Computed values

- cubic In2 Ir1 (110) (space group Fm-3m, no. 225), t<sub>film</sub> = 4.5 Å: GGA-PBEsol density of states N(E) averaged over approximately E<sub>F</sub> ± 0.2 eV 0.599 states/eV per atom
- ZrAg2In (space group Fm-3m): GGA-PBEsol density of states N(E) averaged over approximately E<sub>F</sub> ± 0.2 eV 0.372 states/eV per atom, mean Fermi velocity ⟨v<sub>F</sub>⟩ 6.436 10⁵ m/s, shear modulus (VRH average) 30.80 GPa, Hill Young's modulus E<sub>H</sub> 85.12 GPa, elastic modulus C<sub>11</sub> 130.5 GPa, elastic modulus C<sub>12</sub> 114.8 GPa
- tetragonal C1 Si2 (space group I-4m2, no. 119): r²SCAN density of states N(E) averaged over approximately E<sub>F</sub> ± 0.2 eV 0.112 states/eV per atom
- monoclinic Ag2 Ga1 Zn8 (100) (space group C2/m, no. 12), t<sub>film</sub> = 13.4 Å: GGA-PBEsol density of states N(E) averaged over approximately E<sub>F</sub> ± 0.2 eV 0.309 states/eV per atom
- triclinic Al8 Ga2 V1 (001) (space group P-1, no. 2), t<sub>film</sub> = 6.9 Å: r²SCAN density of states N(E) averaged over approximately E<sub>F</sub> ± 0.2 eV 0.477 states/eV per atom
- Y5RuCu4 (space group P4/mmm), (110) surface, 4.8 Å film: HSE06 (remark: doubtful) density of states N(E) averaged over approximately E<sub>F</sub> ± 0.2 eV 0.567 states/eV per atom
- monoclinic Hf1 S2 Se2 V1 (space group C2/m, no. 12): HISS density of states N(E) averaged over approximately E<sub>F</sub> ± 0.2 eV 0.287 states/eV per atom, spin polarization near the Fermi level 49.20 %, largest atomic spin magnetic moment 1.818 μB
- Ti4Pd (space group I4/mmm): MS-PBEl density of states N(E) averaged over approximately E<sub>F</sub> ± 0.2 eV 1.317 states/eV per atom
- tetragonal Cd2 Hg1 (001) (space group I4/mmm, no. 139), t<sub>film</sub> = 13.0 Å: TASK (remark: doubtful) density of states N(E) averaged over approximately E<sub>F</sub> ± 0.2 eV 0.382 states/eV per atom
- Zr2MnRh (space group P4/mmm), (110) surface, 11.3 Å film: HSE06 (remark: doubtful: the run may have ended in a false, metastable or unconverged electronic or spin state) density of states N(E) averaged over approximately E<sub>F</sub> ± 0.2 eV 0.352 states/eV per atom, spin polarization near the Fermi level -20.77 %, largest atomic spin magnetic moment 3.942 μB
- monoclinic Mo1 V5 (space group C2/m, no. 12): GGA-PBEsol density of states N(E) averaged over approximately E<sub>F</sub> ± 0.2 eV 1.408 states/eV per atom
- Ta5Rh (space group P4/mmm), (110) surface, 4.6 Å film: GGA-PBEsol density of states N(E) averaged over approximately E<sub>F</sub> ± 0.2 eV 1.351 states/eV per atom
- monoclinic Ag1 Rh1 Te4 (100) (space group P2/m, no. 10), t<sub>film</sub> = 5.1 Å: r²SCAN density of states N(E) averaged over approximately E<sub>F</sub> ± 0.2 eV 0.767 states/eV per atom
- η-Ti<sub>3</sub>N<sub>2</sub>: rMS-RPBEl density of states N(E) averaged over approximately E<sub>F</sub> ± 0.2 eV 0.406 states/eV per atom
- tetragonal Hf2 Ir1 Mn1 (110) (space group P4/mmm, no. 123), t<sub>film</sub> = 11.2 Å: BEEF-vdW density of states N(E) averaged over approximately E<sub>F</sub> ± 0.2 eV 0.598 states/eV per atom, spin polarization near the Fermi level -33.78 %, largest atomic spin magnetic moment 3.050 μB
- SrCaAu2Zn2 (space group P-3m1), (11-20) surface, 9.0 Å film: BEEF-vdW density of states N(E) averaged over approximately E<sub>F</sub> ± 0.2 eV 0.552 states/eV per atom
- monoclinic Cu2 Pd2 Sn1 (110) (space group C2/m, no. 12), t<sub>film</sub> = 10.1 Å: GGA-PBEsol (remark: doubtful) density of states N(E) averaged over approximately E<sub>F</sub> ± 0.2 eV 0.427 states/eV per atom
- La2Rh2Au (space group P4/mbm): N12 density of states N(E) averaged over approximately E<sub>F</sub> ± 0.2 eV 0.657 states/eV per atom
- monoclinic Mo1 S5 Se1 Ta2 (space group Cm, no. 8), nanosheet, 1 monolayer: LDA density of states N(E) averaged over approximately E<sub>F</sub> ± 0.2 eV 0.622 states/eV per atom
- orthorhombic Ca1 Ir1 Sr2 (010) (space group Pnma, no. 62), t<sub>film</sub> = 4.8 Å: r2SCAN+SOC (remark: doubtful) density of states N(E) averaged over approximately E<sub>F</sub> ± 0.2 eV 0.539 states/eV per atom
- tetragonal Co1 Pt1 Zr4 (101) (space group P4/mcc, no. 124), t<sub>film</sub> = 6.2 Å: HSE03 density of states N(E) averaged over approximately E<sub>F</sub> ± 0.2 eV 0.773 states/eV per atom
- hexagonal Hg3 Sr1 (0001) (space group P6<sub>3</sub>/mmc, no. 194), t<sub>film</sub> = 5.1 Å: r²SCAN density of states N(E) averaged over approximately E<sub>F</sub> ± 0.2 eV 0.820 states/eV per atom
- Mg2Y3Au3Zn (space group Amm2), (010) surface, 13.0 Å film: r2SCAN+SOC density of states N(E) averaged over approximately E<sub>F</sub> ± 0.2 eV 0.765 states/eV per atom
- Fe5CoNi4, (110) film, about 8 Å thick ({310} on the underlying tetragonal axes), with Mn for the outermost Fe: HSE06 (remark: doubtful: the cells may be in different spin or electronic states, so their differences needn't come from the stated change) density of states N(E) averaged over approximately E<sub>F</sub> ± 0.2 eV 0.219 states/eV per atom, spin polarization near the Fermi level -11.45 %
- hexagonal Al3 Ir1 Ru2 Sc3 (10-10) (space group P-62m, no. 189), t<sub>film</sub> = 5.9 Å: LDA density of states N(E) averaged over approximately E<sub>F</sub> ± 0.2 eV 0.579 states/eV per atom
- Ag1 Hf1 Zr2, film with its surfaces parallel to the (110) planes, ca. 9 Å thick, outermost zirconium exchanged for scandium: HISS density of states N(E) averaged over approximately E<sub>F</sub> ± 0.2 eV 0.559 states/eV per atom
- Au4 Cu1 Ga1, film with its surfaces parallel to the (010) planes, ~11 Å thick ({001} of the parent tetragonal lattice), outermost Au replaced by Pd: r²SCAN (remark: doubtful) density of states N(E) averaged over approximately E<sub>F</sub> ± 0.2 eV 0.470 states/eV per atom
- triclinic Ga2 Mg5 Rh4 (001) (space group P-1, no. 2), t<sub>film</sub> = 7.5 Å: r2SCAN+D3(BJ)-ATM+SOC density of states N(E) averaged over approximately E<sub>F</sub> ± 0.2 eV 0.418 states/eV per atom
- tetragonal Ca1 Ge2 Pt4 (001) (space group P4<sub>2</sub>/mnm, no. 136), t<sub>film</sub> = 5.9 Å: GGA-PBEsol density of states N(E) averaged over approximately E<sub>F</sub> ± 0.2 eV 0.386 states/eV per atom
- trigonal As2 Ca1 Cu2 (11-20) (space group P-3m1, no. 164), t<sub>film</sub> = 8.0 Å: GGA-PBEsol density of states N(E) averaged over approximately E<sub>F</sub> ± 0.2 eV 0.709 states/eV per atom
- cubic In1 Pd1 Pt1 Sc1 (110) (space group F-43m, no. 216), t<sub>film</sub> = 6.9 Å: HISS+SOC density of states N(E) averaged over approximately E<sub>F</sub> ± 0.2 eV 0.372 states/eV per atom
- Ti2NiAs (space group P21/m), (010) surface, 5.4 Å film: GGA-PBEsol density of states N(E) averaged over approximately E<sub>F</sub> ± 0.2 eV 1.366 states/eV per atom